rhombohedral Y2CdP2Br2 (R3m, no. 160), -0.75% biaxial strain parallel to (0001)
functional: r2SCAN
ΔE vs. the undeformed cell: 1.048 meV per atom
avg. in-plane stress (+ = tension): -0.697 GPa